Compound; Case; Method; Wiberg bond order from Ti to the ligand's alcohol O; Smallest Wiberg bond index for carboxy O atoms bound to Ti; Largest Wiberg bond index between Ti and a carboxyl O of the ligand; Smallest Ti–O(hydroxide) Wiberg bond index (WBI); Maximum Ti–OH Wiberg bond index; Wiberg bond index (WBI) of the Ti–water bond
[Ti(C6H5O7)(OH)2(H2O)]⁻ dissolved in water; "distorted octahedral, singlet, ligand bound by 1 alcohol O and 2 carboxyl O, protonated at carboxyl O; ligand, in any protonation state: citrate"; ωB97M-V/SMD//B3LYP-D4 with no outer waters; 0.88; 0.30; 0.45; 0.91; 0.98; 0.30